Crystal & Symmetry & Case & Theory & Result \\
\hline
CuNi$_2$PdSc$_4$ & R-3m, #166 & - & AM05 & D(E) averaged from about 0.4 eV below to about 0.4 eV above E$_F$ 0.735 states/eV per atom \\
NbO$_4$Ti & Pmma, #51 & neutral missing niobium atom (VNb), 24-atom supercell & r²SCAN & D(E) averaged from about 0.4 eV below to about 0.4 eV above E$_F$ 0.105 states/eV per atom; spin polarisation near the Fermi level -99.07 %; cell spin magnetic moment 1 μ_B \\
AuNiTe$_4$ & P2/m, #10 & neutral hydrogen at an interstitial site (H$_{\mathrm{i}}$), 24-atom supercell & BEEF-vdW & D(E) averaged from about 0.4 eV below to about 0.4 eV above E$_F$ 0.497 states/eV per atom \\
As$_2$Hf$_3$Sb$_2$Zr & P3m1, #156 & - & HSE06 & D(E) averaged from about 0.4 eV below to about 0.4 eV above E$_F$ 0.230 states/eV per atom \\